zinc monoxide, Zn-site vacancy complexed with a Mg substitutional on Zn, charge 0, spin 1, about C1 symmetry, nucleus: Zn with 4 O at 1.94 to 2.01 Å, 2.01 Å from the atom with the most spin
functional: HSE
remark: the isotropic part lacks core polarization
isotropic part of the zinc-67 hyperfine coupling: -9.54 MHz
axial hyperfine parameter b(⁶⁷Zn) (where A∥ = a + 2b): -0.91 MHz

InGaZnO4 (P2/m), F on O's site next to Li on Zn's site, Ga and Zn ordered in rows, charge +2, spin 1, on the O site with 3 In and 1 Zn at a mean 2.12 Å, about C1 symmetry, nucleus: Zn with 4 O at 1.93 to 1.99 Å, 2.55 Å from the atom with the most spin
functional: HSE
remark: the isotropic part lacks core polarization
isotropic part of the zinc-67 hyperfine coupling: -9.01 MHz
axial hyperfine parameter b(⁶⁷Zn) (where A∥ = a + 2b): 0.95 MHz